Computed values

With r2SCAN meta-GGA, we obtain for intermetallic RhCu5Au2 [I4/mmm] a reflectance (450 nm) of 59 %, a reflectance (550 nm) of 66 %, a reflectance (633 nm) of 69 % and a reflectance (650 nm) of 70 %. With r2SCAN meta-GGA, we obtain for iron zinc nitride (Fe3ZnN) [R-3m] a log moment slope with log volume of 0.91 and a hydrostatic bulk modulus of 166 GPa. Calculations on intermetallic ScRh2Al [Fm-3m] with r2SCAN meta-GGA yield a plasma frequency of 2.79 eV, a rms Fermi velocity of 6.24 ×10⁵ m/s and a resistivity times mean free path of 40.6 ×10⁻¹⁶ Ω m². With r2SCAN+U shifted to the HSE06 gap, we obtain for barium nickel tantalate [P-3m1] a refractive index at long wavelengths of 2.08, an electronic permittivity of 4.35, a refractive index at 589 nm of 2.13, a birefringence at long wavelengths of 0.014, a birefringence at 589 nm of 0.015 and a Abbe number of 35. Calculations on CaYAg6 [C2/m] with r2SCAN meta-GGA yield a permittivity at 633 nm (ε1) of -8.2 and a permittivity at 633 nm (ε2) of 7.9. Calculations on zirconium palladium phosphide (ZrPd5P) [P4/mmm] with r2SCAN meta-GGA (remark: metallic, and in good metals electrons carry most of the heat) yield a bulk over shear modulus of 3.27, a longitudinal sound speed of 5.06 km/s, a transverse sound speed of 2.36 km/s, a mean sound speed of 2.66 km/s, a Debye temperature of 316 K and a minimum lattice thermal conductivity of 0.87 W/(m K). Calculations on Tl2BaThSe4 [P2/m] with HSE06 hybrid DFT yield a theoretical band gap of 1.83 eV. With r2SCAN+SOC, we obtain for potassium arsenite [Pbcm] a valence spin splitting of 0.00 meV, a valence spin splitting coefficient α of 0.00 eV Å, a conduction spin splitting of 0.00 meV and a conduction spin splitting coefficient α of 0.00 eV Å. Calculations on Rh5Sn [C2/m] with r2SCAN meta-GGA yield an electrons per atom (filled shells, Rh 4d) of 8.2, a band centre from the Fermi level (filled shells, Rh 4d) of -2.79 eV, an electrons per atom (filled shells, Sn 5s) of 1.3, a band centre from the Fermi level (filled shells, Sn 5s) of -8.81 eV, an electrons per atom (filled shells, Sn 5p) of 2.6 and a band centre from the Fermi level (filled shells, Sn 5p) of -4.42 eV. Calculations on NdPtIn [P-62m] with r2SCAN meta-GGA yield a states at the Fermi level per eV per atom of its element (Nd 5d) of 1.04, a states at the Fermi level per eV per atom of its element (Pt 5d) of 0.26, a states at the Fermi level per eV per atom of its element (In 5s) of 0.037 and a states at the Fermi level per eV per atom of its element (In 5p) of 0.89. Calculations on C8H20Cl2CoN4O4 [P-1] with r2SCAN+rVV10 shifted to the HSE06 gap yield a refractive index at 589 nm (at 29° from b) of 1.55, a refractive index at 589 nm (nearly perpendicular to the bc plane) of 1.57 and a refractive index at 589 nm (at 40° from c) of 1.68. Calculations on BiMnGeO5 [C2/c] with r2SCAN+U yield a net magnetic moment of 0.00 μB per atom.